Computed values

| Crystal | Symmetry | System | Theory | Remark | Enthalpy of formation [eV atom⁻¹] | observed |
|---|---|---|---|---|---|---|
| monoclinic Dy2MnCu6Zn3 intermetallic | P2/m | - | DFT (PBE) | - | -0.21 | - |
| Heusler ZrCu2Al | Fm-3m | - | DFT (PBE) | - | -0.37 | - |
| tetragonal iron titanium silicide Fe4Ti4Si7 | I4/mmm | - | DFT (PBE) | - | -0.68 | - |
| hexagonal MgCo2 intermetallic | P63/mmc | FM ordering | WC | doubtful: it includes the strain energy of another functional's geometry | 0.00 | - |
| orthorhombic hafnium zirconium sulfide Hf2ZrS6 | Immm | - | MACE-MPA-0 (machine-learned potential) | - | -1.27 | - |
| monoclinic HfSiC2 | Cm | - | rVV10 | doubtful: it includes the strain energy of another functional's geometry | -0.12 | - |
| rhombohedral lead zinc sulfide Pb3ZnS4 | R-3m | - | SCAN | doubtful: it includes the strain energy of another functional's geometry | -0.57 | - |
| trigonal lanthanum scandium oxide LaScO3 | P3m1 | - | DFT (PBEsol) | - | -3.39 | - |
| hexagonal CaMg4Sc intermetallic | P-6m2 | - | PET-OMat-S (machine-learned potential) | - | -0.02 | - |
| monoclinic hafnium chloride HfCl4 | P2/c | - | SevenNet-l3i5+D3(BJ) (machine-learned potential) | - | -1.96 | formation enthalpy = -237 kcal/mol (298 K) |
| Pb2HfTiO6 | Pmm2 | - | r2SCAN meta-GGA | doubtful: it includes the strain energy of another functional's geometry | -2.71 | - |
| CoSnN2 | P3m1 | - | PET-OMat-S (machine-learned potential) | - | 0.37 | - |
| orthorhombic palladium nickel silicide PdNi3Si8 | Cmmm | - | DFT (PBEsol) | - | -0.39 | - |
| Cs2Ca2Cl5Br | Cmmm | - | r2SCAN meta-GGA | doubtful: it includes the strain energy of another functional's geometry | -2.58 | - |
| monoclinic Rb2Ni2O3F2 | C2/m | - | PBE+U | - | -1.67 | - |
| BiSbSeTe2 | - | two-dimensional crystal | revPBE | - | -0.26 | - |
| trigonal Nb2GeC | P3m1 | - | DFT-LDA | - | 0.21 | - |
| trigonal Be3ZnS2Se2 | P3m1 | - | DFT (PBEsol) | - | -0.86 | - |
| stannite Cu2ZnGeS4 | I-42m | - | rev-vdW-DF2 | - | -0.55 | - |
| monoclinic molybdenum tin selenide MoSn2Se6 | C2/m | - | MACE-MPA-0 (machine-learned potential) | doubtful: it includes the strain energy of another functional's geometry | -0.31 | - |
| trigonal cadmium magnesium sulfide CdMg3S4 | P3m1 | - | SevenNet-0 (machine-learned potential) | - | -1.22 | - |
| ZrTaN2 | P4/mmm | - | LAK | doubtful: it includes the strain energy of another functional's geometry | -1.30 | - |
| trigonal Ga6PAs5 | P3m1 | - | DFT (PBEsol) | - | -0.32 | - |
| rhombohedral BaCdOS | R3m | - | SevenNet-l3i5+D3(BJ) (machine-learned potential) | - | -1.57 | - |
| orthorhombic NiAl intermetallic | Amm2 | initial space group Amm2 | PET-OMat-S (machine-learned potential) | - | -0.47 | NiAl (Pm-3m): formation enthalpy = -118.5 kJ/mol, or -0.6141 eV/atom (298 K) |
| cubic lead mercury vanadium phosphide Pb3HgVP4 | P-43m | - | DFT (PBE) | doubtful: it includes the strain energy of another functional's geometry | 0.17 | - |
| rhombohedral NbRe3S4Te4 | R3m | - | r2SCAN meta-GGA | - | -0.57 | - |
| rhombohedral scandium lead boride ScPb3B3 | R3m | - | DFT (PBEsol) | - | 0.68 | - |
| Hg2MgZn3Se6 | Cc | - | DFT (PBE) | doubtful: it includes the strain energy of another functional's geometry | -0.60 | - |
| rhombohedral yttrium scandium gallium nitride Y2ScGaN4 | R-3m | - | DFT (PBEsol) | - | -1.48 | - |
| hexagonal SiO2 | P6322 | - | MACE-MPA-0 (machine-learned potential) | - | -2.98 | SiO2 (phase not stated): formation enthalpy = -910.9 kJ/mol (298.15 K, solid) |
| monoclinic Pb2TeSeO6 | Pm | - | DFT (PBEsol) | - | -1.13 | - |